First-principles data

At the PBE+U level, KAgMnF4 in P4/mmm shows a net magnetic moment μ of 0.00 Bohr magnetons per atom.
At the DFT-LDA level, oxygen (O) in No. 92 shows a net magnetic moment μ of 1.00 Bohr magnetons per atom.
According to GGA-PBEsol, TiCrAl₆ in No. 123 has a net magnetic moment μ of 0.19 Bohr magnetons per atom.
According to GGA-PBEsol, PuIn₂ in No. 65 (under biaxial strain of +2.25% in the (100) plane) (remark: not the ground state) has a net magnetic moment μ of 0.00 Bohr magnetons per atom.